Simulation summary

We ran r2SCAN on ordered Hg0.5Zn0.5S2C2N2 (I-4, no. 82) and found that its conduction-band effective mass parallel to the ab plane is 2.6 m₀ and its effective mass of electrons along the crystallographic c axis is 2.9 m₀. We ran r2SCAN on EuBi2O4Br (P4/mmm, no. 123) and found that its conduction-band effective mass parallel to the ab plane is 17 m₀ and its effective mass of electrons along the crystallographic c axis is 32 m₀.